P substituting for Si at the coincidence interface of tetragonal MoSi$_{2}$(110) with β-Si$_{3}$N$_{4}$(0001) (area per solute 0.53 nm², supercell with 3:1 surface cells, rotation angle 29.9°, in-plane strains in Si$_{3}$N$_{4}$ of 3.1% and 2.8%) was studied in r2SCAN (remark: not checked against measurements; an idealized interface, with no sites tried inside the Si3N4), where its lowest segregation energy, referenced to a substitutional site in bulk MoSi$_{2}$ (negative values favour segregation) equals -0.77 eV.